DD-r²SCANH with spin-orbit coupling predicts that Pb₂HgO₂F₂ (space group C2/m, No. 12) has a smallest vertical gap relative to the band gap E_g, both from DD-r2SCANH of 0.32 eV.
DD-r²SCANH with spin-orbit coupling gives TlAu(SO₄)₂ (space group C2/m, No. 12) a smallest vertical gap relative to the band gap E_g, both from DD-r2SCANH of 0.06 eV.
DD-r²SCANH with spin-orbit coupling predicts that LaYO2Te (space group Cmcm) has a smallest vertical gap relative to the band gap E_g, both from DD-r2SCANH of 0.03 eV.
DD-r²SCANH with spin-orbit coupling predicts that Rb₂CdCr₂O₈·2H₂O (space group P1̄, No. 2) has a smallest vertical gap relative to the band gap E_g, both from DD-r2SCANH of 0.07 eV.
DD-r²SCANH with spin-orbit coupling predicts that Sr₂ZnBeF₈ (space group P2₁, No. 4) has a smallest vertical gap relative to the band gap E_g, both from DD-r2SCANH of 0.00 eV.
DD-r²SCANH with spin-orbit coupling gives Pd₂OCl₂ (space group I4₁/amd, No. 141) a smallest vertical gap relative to the band gap E_g, both from DD-r2SCANH of 0.23 eV.
DD-r²SCANH with spin-orbit coupling gives AgWO₃(OH)·H₂O (space group P2₁, No. 4) a smallest vertical gap relative to the band gap E_g, both from DD-r2SCANH of 0.00 eV.
DD-r²SCANH with spin-orbit coupling gives Mg2PbP2 (space group P-3m1) a smallest vertical gap relative to the band gap E_g, both from DD-r2SCANH of 0.02 eV.